Simulation summary

Formula, Symmetry, System, Theory, Remark, Result, lab value
InP (110) covered by monoclinic Al₂O₃ (100), -, -, r2SCAN+rVV10, -, work of separation 0.301 J/m²; shortest distance across 2.91 Å; interface dipole 0.255 eV, -
Fm-3m Au(110) on F-43m CdS(110), -, -, r2SCAN+rVV10 with HSE06 band edges, this method failed a lab check: a barrier's change between two metals on one substrate, electron barrier 0.628 eV; hole barrier 1.48 eV, "Au on CdS: Schottky barrier for electrons 0.78 eV (298 K, vacuum-cleaved surface, photoresponse)"
BaMg₂P₂ (0001) covered by Pt (111), -, -, r2SCAN+rVV10, -, shortest distance across 2.43 Å; interface dipole 2.79 eV, -
Hf2CN, P4/mmm, -, r2SCAN, -, shear modulus 205 GPa; Young's modulus 490 GPa, -
"Y₂C₃ (110) covered by Ta₂AlC (0001), lattice match 2", -, -, r2SCAN+rVV10, -, work of separation 3.14 J/m²; shortest distance across 2.05 Å; contact potential 2.43 eV, -
Cu₂O (110) covered by OsSb₂ (010), -, -, r2SCAN+rVV10, -, work of separation 1.18 J/m²; shortest distance across 2.21 Å; interface dipole 0.379 eV, -
Y₄Mg₃O₉, R32, (101̄7) slab, r2SCAN, -, ionization potential 5.48 eV, -
CdO (100) covered by cubic GaN (110), -, -, r2SCAN+rVV10, -, work of separation 1.12 J/m²; shortest distance across 2.01 Å; interface dipole 1.31 eV, -
MoₓW₁₋ₓSe₂ (x = 0.75)/GaS van der Waals heterostructure, -, -, r2SCAN+rVV10, -, binding energy 14.8 meV/Å²; spacing 3.52 Å; interface dipole 0.0366 eV, -
BaCu₂Se₂ (100) covered by CrSb (101̄0), -, -, r2SCAN+rVV10 with HSE06 band edges, this method failed a lab check: a barrier's change between two metals on one substrate, electron barrier 0.669 eV; hole barrier 1.02 eV, -
Mg₂ZnSe₂S, Cmc2₁, (110) slab, r2SCAN, -, ionization potential 6.50 eV, -
I4/mmm Y2BiO2(101) on P63mc MgTe(10-10), -, -, r2SCAN+rVV10 with HSE06 band edges, this method failed a lab check: a barrier's change between two metals on one substrate, electron barrier 1.93 eV; hole barrier 1.19 eV, -
P4/mmm TiAl(101) on P63/mmc MoS2(0001), -, -, r2SCAN+rVV10 with HSE06 band edges, this method failed a lab check: a barrier's change between two metals on one substrate, electron barrier 0.611 eV; hole barrier 0.835 eV, -
YPO₄ (100) covered by Rh (110), -, -, r2SCAN+rVV10, -, shortest distance across 2.08 Å; interface dipole -0.0175 eV, -
"bcc W (110) covered by TaMoN (001), lattice match 2", -, -, r2SCAN+rVV10, -, work of separation 2.95 J/m²; shortest distance across 2.15 Å; contact potential -2.27 eV, -
Pnnm FeAs2(101) on Fdd2 Ba3P4(110), -, -, r2SCAN+rVV10 with HSE06 band edges, -, valence offset (film less substrate) 0.000191 eV; conduction offset (film less substrate) 0.253 eV, -